compound  symmetry  case  method  result
HfWGe2Si2  P4mm  -  PBEsol  in-plane ρ0 × λ (⊥ c) 12.86 10⁻¹⁶ Ω m²; c-axis resistivity scaling figure of merit (ρ0λ) 27.83 10⁻¹⁶ Ω m²; VRH Poisson's ratio 0.193; longitudinal sound velocity vl (polycrystalline) 5.732 km s⁻¹; polycrystalline transverse sound velocity 3.535 km s⁻¹; ΘD (elastic) 468.1 K
ScPt2In  P4/mmm  -  PBEsol  in-plane ρ0 × λ (⊥ c) 8.921 10⁻¹⁶ Ω m²; c-axis resistivity scaling figure of merit (ρ0λ) 102.2 10⁻¹⁶ Ω m²; VRH Poisson's ratio 0.359
MoW3  P4/mmm  -  r2SCAN  in-plane ρ0 × λ (⊥ c) 8.905 10⁻¹⁶ Ω m²; c-axis resistivity scaling figure of merit (ρ0λ) 8.761 10⁻¹⁶ Ω m²
CoRu2W  P4/mmm  -  r2SCAN  in-plane ρ0 × λ (⊥ c) 6.932 10⁻¹⁶ Ω m²; c-axis resistivity scaling figure of merit (ρ0λ) 8.905 10⁻¹⁶ Ω m²
Ru3Si2  P-3m1  -  PBEsol  in-plane ρ0 × λ (⊥ c) 5.614 10⁻¹⁶ Ω m²; c-axis resistivity scaling figure of merit (ρ0λ) 7.253 10⁻¹⁶ Ω m²; VRH Poisson's ratio 0.363; longitudinal sound velocity vl (polycrystalline) 6.152 km s⁻¹; polycrystalline transverse sound velocity 2.853 km s⁻¹; ΘD (elastic) 399.5 K
Ni2Sn3  P-3m1  -  PBEsol  in-plane ρ0 × λ (⊥ c) 9.924 10⁻¹⁶ Ω m²; c-axis resistivity scaling figure of merit (ρ0λ) 8.178 10⁻¹⁶ Ω m²; VRH Poisson's ratio 0.407; longitudinal sound velocity vl (polycrystalline) 3.740 km s⁻¹; polycrystalline transverse sound velocity 1.483 km s⁻¹; ΘD (elastic) 189.1 K
Ag2BaGaGe  I-4m2  -  PBEsol  in-plane ρ0 × λ (⊥ c) 10.29 10⁻¹⁶ Ω m²; c-axis resistivity scaling figure of merit (ρ0λ) 30.60 10⁻¹⁶ Ω m²; VRH Poisson's ratio 0.346; longitudinal sound velocity vl (polycrystalline) 3.469 km s⁻¹; polycrystalline transverse sound velocity 1.683 km s⁻¹; ΘD (elastic) 198.2 K
CdSnTe2  R-3m  same cell size and shape as MgSnTe2  r2SCAN  in-plane ρ0 × λ (⊥ c) 50.27 10⁻¹⁶ Ω m²; c-axis resistivity scaling figure of merit (ρ0λ) 48.16 10⁻¹⁶ Ω m²
AlZnZr2  I4/mmm  -  PBEsol  in-plane ρ0 × λ (⊥ c) 9.045 10⁻¹⁶ Ω m²; c-axis resistivity scaling figure of merit (ρ0λ) 21.60 10⁻¹⁶ Ω m²; VRH Poisson's ratio 0.321; longitudinal sound velocity vl (polycrystalline) 5.208 km s⁻¹; polycrystalline transverse sound velocity 2.676 km s⁻¹; ΘD (elastic) 338.8 K
AlBaSrZn  R3m  -  r2SCAN  in-plane ρ0 × λ (⊥ c) 17.52 10⁻¹⁶ Ω m²; c-axis resistivity scaling figure of merit (ρ0λ) 81.41 10⁻¹⁶ Ω m²
LaYCu2  P4/mmm  -  PBEsol  in-plane ρ0 × λ (⊥ c) 9.459 10⁻¹⁶ Ω m²; c-axis resistivity scaling figure of merit (ρ0λ) 14.90 10⁻¹⁶ Ω m²; VRH Poisson's ratio 0.339; longitudinal sound velocity vl (polycrystalline) 3.844 km s⁻¹; polycrystalline transverse sound velocity 1.895 km s⁻¹; ΘD (elastic) 227.8 K
NbRu5  P-62m  -  PBEsol  in-plane ρ0 × λ (⊥ c) 8.487 10⁻¹⁶ Ω m²; c-axis resistivity scaling figure of merit (ρ0λ) 5.809 10⁻¹⁶ Ω m²; VRH Poisson's ratio 0.272; longitudinal sound velocity vl (polycrystalline) 6.669 km s⁻¹; polycrystalline transverse sound velocity 3.734 km s⁻¹; ΘD (elastic) 513.6 K
Cu3Si  P4/mmm  -  PBEsol  in-plane ρ0 × λ (⊥ c) 7.957 10⁻¹⁶ Ω m²; c-axis resistivity scaling figure of merit (ρ0λ) 11.34 10⁻¹⁶ Ω m²
NiSi2  Fm-3m  +2.4% biaxial strain in the (111) plane  r2SCAN  in-plane ρ0 × λ (⊥ c) 12.42 10⁻¹⁶ Ω m²; c-axis resistivity scaling figure of merit (ρ0λ) 15.51 10⁻¹⁶ Ω m²; strain-induced change in total energy 14.24 meV atom⁻¹; direction-averaged in-plane stress σip (positive for tension) 6.771 GPa
fluorite-type CoSi2  Fm-3m  uniaxial strain ∥ [111]: -2%  PBEsol  in-plane ρ0 × λ (⊥ c) 9.360 10⁻¹⁶ Ω m²; c-axis resistivity scaling figure of merit (ρ0λ) 9.160 10⁻¹⁶ Ω m²; strain-induced change in total energy 4.488 meV atom⁻¹; longitudinal stress in uniaxial tension (+) or compression (−) -5.559 GPa
PdTa  P4/mmm  -  r2SCAN+rVV10  in-plane ρ0 × λ (⊥ c) 7.175 10⁻¹⁶ Ω m²; c-axis resistivity scaling figure of merit (ρ0λ) 7.596 10⁻¹⁶ Ω m²